Calculated properties

## BaSnF6 in R-3
BSE on r2SCAN results
linear dichroism of the F K edge: 0.69 Mb
depth of the F K edge's first peak under the conduction band by the Bethe-Salpeter equation: 3.1 eV